First-principles data

MgLaPt<sub>2</sub>P<sub>2</sub> (P-3m1, trigonal)
functional: HSE06 hybrid DFT
heat of formation: -1.20 eV atom⁻¹

AgIn<sub>5</sub> (P4/mmm, tetragonal)
functional: MACE-MPA-0 (machine-learned potential)
heat of formation: 0.00 eV atom⁻¹

YGeS (P4/nmm, tetragonal)
functional: MACE-MPA-0 (machine-learned potential)
heat of formation: -1.33 eV atom⁻¹

Ba<sub>5</sub>SrSSe<sub>3</sub>Te<sub>2</sub> (Cm, monoclinic)
functional: r2SCAN meta-GGA
heat of formation: -2.28 eV atom⁻¹

Ti<sub>3</sub>AlC<sub>2</sub>N<sub>2</sub> (P3m1, trigonal)
functional: DFT (PBEsol)
heat of formation: -1.02 eV atom⁻¹

Ti<sub>2</sub>Nb (Cmcm, orthorhombic)
functional: r2SCAN meta-GGA
heat of formation: 0.09 eV atom⁻¹

TaNb2Cu6In3 (Cmmm)
functional: PET-OMAD-S (machine-learned potential)
heat of formation: 0.09 eV atom⁻¹

GeTe (germanium telluride) (Pnma, orthorhombic)
functional: HSE06 hybrid DFT
remark: doubtful: it includes the strain energy of another functional's geometry
heat of formation: -0.02 eV atom⁻¹
measured: GeTe (R3m): formation enthalpy -7.8 kcal/mol (298 K)